Task: estimate the r²SCAN ΔSCF on r²SCAN+rVV10 geometries result for a Cl atom (bonded to Al and Ni of the surface) of reacted WCl6 (split into Cl4W (on Al and Ni) and 2 × Cl (on Al and Ni)) on bare NiAl(110) (coverage 1.08 per nm²) (remark: its lab check passed, but had no case like this; other products may be lower).
Answer: Cl 2p3/2 core-level binding energy relative to E<sub>F</sub> (calibrated against one experimental peak) 198.61 eV

Task: estimate the r²SCAN ΔSCF on r²SCAN+rVV10 geometries result for a Cl atom (bonded to Si; one of 3 alike) of intact adsorbed Si2Cl6 on hydroxylated (-111) surface of monoclinic HfO<sub>2</sub> with 2.3 terminal and 2.3 bridging OH groups per nm² (surface coverage 0.76 nm⁻²) (remark: its lab check passed, but had no case like this; partly dissociated, with a bond stretched by over 18%; at best metastable, as a reacted form is lower).
Answer: Cl 2p3/2 binding energy (referenced to the vacuum level of the adsorbate-free surface, calibrated to one measured line) 204.52 eV

Q: What does RPBE ΔSCF on r²SCAN+rVV10 geometries give for a Cl atom (bonded to 3 Rh of the surface; one of 2 alike) of reacted Cl2 (split into 2 × Cl (on Rh)) on bare Rh(111) (coverage 1.01 per nm²) (remark: other products may be lower)?
A: The Cl 2p3/2 core-level binding energy relative to E<sub>F</sub> (calibrated against one experimental peak) is 198.64 eV.

Q: What does HSE06 ΔSCF on r²SCAN+rVV10 geometries give for a Cl atom (bonded to Ge; one of 2 alike) of gaseous germanium dichloride (GeCl2) (single molecule in vacuum)?
A: The Cl 2p3/2 XPS binding energy on the vacuum scale with single-line experimental calibration is 205.61 eV and the Cl 2p3/2 core-level shift (CLS) from the line of Cl bound to H in gas-phase HCl is -1.78 eV.

Task: estimate the HSE06 ΔSCF on r²SCAN+rVV10 geometries result for a Cl atom (in BCl; bonded to B) of the adsorbed product of the step O-H* + O-BCl2* → (O)2BCl* + HCl (earlier: BCl3 binds at O-H and loses Cl as HCl) on amorphous SiO<sub>2</sub> with 4.1 OH groups/nm² (surface coverage 0.69 nm⁻²) (remark: its lab check passed, but had no case like this; one small patch, and a learned potential made the glass; the surface is metastable, as it has a lower form; the product may have lower forms).
Answer: Cl 2p3/2 binding energy (referenced to the vacuum level of the adsorbate-free surface, calibrated to one measured line) 205.82 eV

Task: estimate the r²SCAN ΔSCF on r²SCAN+rVV10 geometries result for a Cl atom (bonded to Hf) of intact adsorbed HfCl4 on clean α-Al<sub>2</sub>O<sub>3</sub>(0001) (surface coverage 0.73 nm⁻²) (remark: its lab check passed, but had no case like this; at best metastable, as a reacted form is lower).
Answer: Cl 2p3/2 binding energy (referenced to the vacuum level of the adsorbate-free surface, calibrated to one measured line) 203.32 eV

Q: What does HSE06 ΔSCF on r²SCAN+rVV10 geometries give for a Cl atom (bonded to Ti of the surface; one of 2 alike) of the adsorbed product of the step HfCl3* → HfCl2* + Cl* (earlier: HfCl4 dissociates at its bond to Cl) on bare anatase TiO2(101) (coverage 0.86 per nm²) (remark: its lab check passed, but had no case like this; the product may have lower forms)?
A: The Cl 2p3/2 binding energy (referenced to the vacuum level of the adsorbate-free surface, calibrated to one measured line) is 203.07 eV.

Task: estimate the PBEsol ΔSCF on r²SCAN+rVV10 geometries result for a Cl atom (bonded to Ti of the surface) of reacted Si(nPr)Cl3 (split into C3H7Cl2Si (on Ti) and Cl (on Ti)) on bare TiN(100) (coverage 0.86 per nm²) (remark: its lab check passed, but had no case like this; other products may be lower).
Answer: Cl 2p3/2 core-level binding energy relative to E<sub>F</sub> (calibrated against one experimental peak) 198.05 eV

Q: What does r²SCAN ΔSCF on r²SCAN+rVV10 geometries give for a Cl atom (bonded to 3 Ru of the surface) of the adsorbed product of the step BCl3 → BCl2* + Cl* on adsorbate-free Ru(0001) (surface coverage 0.99 nm⁻²) (remark: its lab check passed, but had no case like this; the product may have lower forms)?
A: The Cl 2p3/2 core-level binding energy relative to E<sub>F</sub> (calibrated against one experimental peak) is 198.99 eV.

Q: What does RPBE ΔSCF on r²SCAN+rVV10 geometries give for a Cl atom (bonded to Zn; one of 2 alike) of gaseous zinc dichloride (ZnCl2) (isolated molecule) (remark: its lab check passed, but lacked some of these elements)?
A: The Cl 2p3/2 XPS binding energy on the vacuum scale with single-line experimental calibration is 206.02 eV and the Cl 2p3/2 core-level shift (CLS) from the line of Cl bound to H in gas-phase HCl is -1.37 eV.

Task: estimate the HSE06 ΔSCF on r²SCAN+rVV10 geometries result for a Cl atom (bonded to Hf, and to Zn of the surface) of intact adsorbed HfCl4 on pristine surface of amorphous InGaZnO<sub>4</sub> (surface coverage 0.86 nm⁻²) (remark: its lab check passed, but had no case like this; one small patch, and a learned potential made the glass).
Answer: Cl 2p3/2 binding energy (referenced to the vacuum level of the adsorbate-free surface, calibrated to one measured line) 205.06 eV

Task: estimate the RPBE ΔSCF on r²SCAN+rVV10 geometries result for a Cl atom (in Cl3Hf; bonded to Hf) of the adsorbed product of the step HfCl4 → HfCl3* + Cl* on adsorbate-free W(110) (surface coverage 0.88 nm⁻²) (remark: its lab check passed, but had no case like this; the product may have lower forms; a charge-transfer final state, so the main line may lie higher).
Answer: Cl 2p3/2 core-level binding energy relative to E<sub>F</sub> (calibrated against one experimental peak) 198.82 eV